Calculated properties

1. amorphous Ga-Zn mixed oxide with a molar Ga-to-Zn ratio of 2:1, Zn atom (neighbours O at 1.96, 1.98, 1.98, 2.02 and 2.36 Å; nearest metal Ga at 3.07 Å; 2.06 Å from the defect) at an O vacancy with one H 3.6 Å away (charge 0; as H on metal; the missing O was bonded to 2 Ga and 1 Zn; the metals nearest to the vacant site are Ga at 1.6 Å, Ga at 1.8 Å, Zn at 2.1 Å, Ga at 3.2 Å and Ga at 3.3 Å): HSE06 on r²SCAN geometries (remark: not checked against measurements; a learned potential made the glass; the isotropic part lacks core polarization; this form is never the stable one in HSE06) isotropic ⁶⁷Zn hyperfine coupling -4.6 MHz, principal ⁶⁷Zn hyperfine value (smallest in size) -4.2 MHz, principal ⁶⁷Zn hyperfine value (middle in size) -4.7 MHz, principal ⁶⁷Zn hyperfine value (largest in size) -4.8 MHz
2. amorphous mixed oxide of indium, gallium and zinc in the atomic proportions 3:2:1, Zn atom (neighbours O at 1.92, 2.00, 2.01 and 2.05 Å; nearest metal Ga at 2.99 Å; 2.05 Å from the defect) at an O vacancy with one H 3.4 Å away (charge 0; as H on metal; the missing O was bonded to 1 Ga and 3 Zn; the metals nearest to the vacant site are Zn at 1.7 Å, Ga at 1.8 Å, Zn at 2.0 Å, In at 3.2 Å and Ga at 3.5 Å): r2SCAN (remark: not checked against measurements; a learned potential made the glass; the isotropic part lacks core polarization; this form is never the stable one in HSE06) isotropic ⁶⁷Zn hyperfine coupling -9.5 MHz, principal ⁶⁷Zn hyperfine value (smallest in size) -8.6 MHz, principal ⁶⁷Zn hyperfine value (middle in size) -9.0 MHz, principal ⁶⁷Zn hyperfine value (largest in size) -10.9 MHz
3. amorphous Ga-Zn mixed oxide with a molar Ga-to-Zn ratio of 1:5, Zn atom (neighbours O at 1.95 and 2.00 Å; H at 1.64 Å; nearest metal Ga at 3.08 Å; 1.64 Å from the defect) at an O vacancy holding one H (charge 0; as H on metal; the missing O was bonded to 4 Zn; nearest metals Zn at 1.9 Å, Zn at 2.0 Å, Zn at 2.1 Å, Zn at 2.4 Å and Zn at 3.6 Å): LAK on r²SCAN geometries (remark: not checked against measurements; a learned potential made the glass; the isotropic part lacks core polarization; this form is never the stable one in HSE06) isotropic ⁶⁷Zn hyperfine coupling -16.9 MHz, principal ⁶⁷Zn hyperfine value (smallest in size) -13.2 MHz, principal ⁶⁷Zn hyperfine value (middle in size) -18.0 MHz, principal ⁶⁷Zn hyperfine value (largest in size) -19.4 MHz
4. amorphous mixed oxide of indium, gallium and zinc in the atomic proportions 1:4:1, Zn atom (neighbours O at 1.95, 1.97, 2.03 and 2.07 Å; nearest metal Zn at 2.93 Å; 5.41 Å from the defect) at an O vacancy holding one H (charge 0; as H on metal; the missing O was bonded to 1 In and 2 Ga; nearest metals Ga at 1.7 Å, In at 2.2 Å, Ga at 2.9 Å, Ga at 3.2 Å and Ga at 3.6 Å): r2SCAN (remark: not checked against measurements; a learned potential made the glass; it may ionize in a larger cell; the isotropic part lacks core polarization; this form is never the stable one in HSE06) isotropic ⁶⁷Zn hyperfine coupling 28.2 MHz, principal ⁶⁷Zn hyperfine value (smallest in size) 25.7 MHz, principal ⁶⁷Zn hyperfine value (middle in size) 27.0 MHz, principal ⁶⁷Zn hyperfine value (largest in size) 32.0 MHz
5. amorphous In-Zn mixed oxide with a molar In-to-Zn ratio of 1:3, Zn atom (neighbours O at 1.97, 2.02, 2.03 and 2.03 Å; nearest metal Zn at 2.69 Å; 2.05 Å from the defect) at an O vacancy holding one H (charge 0; as H on metal; the missing O was bonded to 4 Zn; nearest metals Zn at 1.9 Å, Zn at 2.1 Å, Zn at 2.1 Å, Zn at 2.7 Å and Zn at 3.3 Å): r2SCAN (remark: not checked against measurements; a learned potential made the glass; the structure isn't a minimum in HSE06; it may ionize in a larger cell; the isotropic part lacks core polarization; this form is never the stable one in HSE06) isotropic ⁶⁷Zn hyperfine coupling 19.4 MHz, principal ⁶⁷Zn hyperfine value (smallest in size) 18.7 MHz, principal ⁶⁷Zn hyperfine value (middle in size) 19.0 MHz, principal ⁶⁷Zn hyperfine value (largest in size) 20.5 MHz
6. amorphous Ga-Zn mixed oxide with a molar Ga-to-Zn ratio of 1:1, metal with the most spin at an O vacancy holding one H (charge 0; with one electron trapped on metals): HSE06 on r²SCAN geometries (remark: not checked against measurements; a learned potential made the glass; the isotropic part lacks core polarization; such forms are almost never the stable ones; most sites may ionize in a larger cell; some sites aren't minima in HSE06) isotropic ⁶⁷Zn hyperfine coupling (mean over 9 sites where that is Zn) 501 MHz, isotropic ⁶⁷Zn hyperfine coupling (lowest of 9 sites where that is Zn) 347 MHz, isotropic ⁶⁷Zn hyperfine coupling (highest of 9 sites where that is Zn) 741 MHz, scatter (1σ) of the isotropic ⁶⁷Zn hyperfine coupling (over 9 sites where that is Zn) 149 MHz
7. amorphous In-Zn mixed oxide with a molar In-to-Zn ratio of 1:5, Zn atom (neighbours O at 1.88, 1.93 and 2.02 Å; nearest metal In at 2.79 Å; 2.87 Å from the defect) at an O vacancy holding one H (charge 0; as H on metal; the missing O was bonded to 2 In and 1 Zn; nearest metals Zn at 2.0 Å, In at 2.1 Å, In at 2.6 Å, Zn at 2.8 Å and Zn at 3.0 Å): LAK on r²SCAN geometries (remark: not checked against measurements; a learned potential made the glass; it may ionize in a larger cell; the isotropic part lacks core polarization; this form is never the stable one in HSE06) isotropic ⁶⁷Zn hyperfine coupling 214 MHz, principal ⁶⁷Zn hyperfine value (smallest in size) 200 MHz, principal ⁶⁷Zn hyperfine value (middle in size) 204 MHz, principal ⁶⁷Zn hyperfine value (largest in size) 237 MHz
8. amorphous mixed oxide of indium, gallium and zinc in the atomic proportions 1:1:4, Zn atom (neighbours O at 1.94, 1.95 and 2.04 Å; H at 1.71 Å; nearest metal Ga at 2.76 Å; 1.71 Å from the defect) at an O vacancy holding one H (charge 0; as H on metal; the missing O was bonded to 1 In and 2 Zn; nearest metals Zn at 1.8 Å, Zn at 1.9 Å, In at 2.5 Å, Zn at 2.8 Å and In at 3.0 Å): r2SCAN (remark: not checked against measurements; a learned potential made the glass; the isotropic part lacks core polarization; this form is never the stable one in HSE06) isotropic ⁶⁷Zn hyperfine coupling 15.0 MHz, principal ⁶⁷Zn hyperfine value (smallest in size) 12.6 MHz, principal ⁶⁷Zn hyperfine value (middle in size) 14.4 MHz, principal ⁶⁷Zn hyperfine value (largest in size) 18.1 MHz
9. amorphous mixed oxide of indium, gallium and zinc in the atomic proportions 1:3:6, Zn atom (neighbours O at 1.96, 2.01, 2.16 and 2.20 Å; H at 1.73 Å; nearest metal Ga at 3.09 Å; 1.73 Å from the defect) at an O vacancy with one H 2.3 Å away (charge 0; as H on metal; the missing O was bonded to 1 Ga and 2 Zn; the metals nearest to the vacant site are Ga at 1.7 Å, Zn at 1.8 Å, Zn at 2.2 Å, Zn at 2.6 Å and Ga at 3.2 Å): HSE06 on r²SCAN geometries (remark: not checked against measurements; a learned potential made the glass; the isotropic part lacks core polarization; this form is never the stable one in HSE06) isotropic ⁶⁷Zn hyperfine coupling 37.9 MHz, principal ⁶⁷Zn hyperfine value (smallest in size) 33.2 MHz, principal ⁶⁷Zn hyperfine value (middle in size) 34.4 MHz, principal ⁶⁷Zn hyperfine value (largest in size) 46.0 MHz
10. amorphous mixed oxide of indium, gallium and zinc in the atomic proportions 5:1:6, Zn atom (neighbours O at 1.88, 1.94 and 1.96 Å; nearest metal Zn at 2.86 Å; 1.74 Å from the defect) at an O vacancy with one H 4.0 Å away (charge 0; as H on metal; the missing O was bonded to 4 Zn; the metals nearest to the vacant site are Zn at 1.7 Å, Zn at 1.9 Å, Zn at 2.0 Å, In at 2.5 Å and Zn at 3.2 Å): r2SCAN (remark: not checked against measurements; a learned potential made the glass; it may ionize in a larger cell; the isotropic part lacks core polarization; this form is never the stable one in HSE06) isotropic ⁶⁷Zn hyperfine coupling 125 MHz, principal ⁶⁷Zn hyperfine value (smallest in size) 116 MHz, principal ⁶⁷Zn hyperfine value (middle in size) 119 MHz, principal ⁶⁷Zn hyperfine value (largest in size) 139 MHz
11. amorphous mixed oxide of indium, gallium and zinc in the atomic proportions 1:2:1, Zn atom (neighbours O at 2.01, 2.04 and 2.13 Å; H at 1.76 Å; nearest metal Ga at 2.69 Å; 1.72 Å from the defect) at an O vacancy holding one H (charge 0; as H on metal; the missing O was bonded to 2 Ga and 1 Zn; nearest metals Zn at 1.7 Å, Ga at 1.9 Å, Ga at 1.9 Å, Ga at 3.1 Å and Zn at 3.3 Å): r2SCAN (remark: not checked against measurements; a learned potential made the glass; it may ionize in a larger cell; the isotropic part lacks core polarization; this form is never the stable one in HSE06) isotropic ⁶⁷Zn hyperfine coupling 150 MHz, principal ⁶⁷Zn hyperfine value (smallest in size) 141 MHz, principal ⁶⁷Zn hyperfine value (middle in size) 145 MHz, principal ⁶⁷Zn hyperfine value (largest in size) 164 MHz
12. amorphous Ga-Zn mixed oxide with a molar Ga-to-Zn ratio of 1:2, Zn atom (neighbours O at 1.92, 1.95, 2.04 and 2.23 Å; nearest metal Zn at 2.87 Å; 5.14 Å from the defect) at an O vacancy holding one H (charge 0; as H on metal; the missing O was bonded to 1 Ga and 3 Zn; nearest metals Ga at 1.7 Å, Zn at 2.0 Å, Zn at 2.8 Å, Zn at 3.1 Å and Ga at 3.5 Å): LAK on r²SCAN geometries (remark: not checked against measurements; a learned potential made the glass; the structure isn't a minimum in HSE06; it may ionize in a larger cell; the isotropic part lacks core polarization; this form is never the stable one in HSE06) isotropic ⁶⁷Zn hyperfine coupling 30.0 MHz, principal ⁶⁷Zn hyperfine value (smallest in size) 27.7 MHz, principal ⁶⁷Zn hyperfine value (middle in size) 28.4 MHz, principal ⁶⁷Zn hyperfine value (largest in size) 33.9 MHz
13. amorphous mixed oxide of indium, gallium and zinc in the atomic proportions 1:1:2, Zn atom (neighbours O at 1.91, 1.92 and 1.99 Å; nearest metal Zn at 2.74 Å; 2.15 Å from the defect) with the most spin in its sphere at an O vacancy with one H 4.3 Å away (charge 0; as H on metal; the missing O was bonded to 2 In and 2 Zn; the metals nearest to the vacant site are Zn at 1.9 Å, In at 2.1 Å, Zn at 2.2 Å, Zn at 2.6 Å and Zn at 3.2 Å): r2SCAN (remark: not checked against measurements; a learned potential made the glass; it may ionize in a larger cell; the isotropic part lacks core polarization; this form is never the stable one in HSE06) isotropic ⁶⁷Zn hyperfine coupling 183 MHz, principal ⁶⁷Zn hyperfine value (smallest in size) 175 MHz, principal ⁶⁷Zn hyperfine value (middle in size) 177 MHz, principal ⁶⁷Zn hyperfine value (largest in size) 196 MHz